DFT results

Calculations on BiTe2 [C2/m] with r²SCAN+rVV10 yield a formation enthalpy of -0.2 eV atom⁻¹. With r²SCAN, we obtain for Ta4Ge2B3 [P6_3/mcm] a formation enthalpy of 0.1 eV atom⁻¹.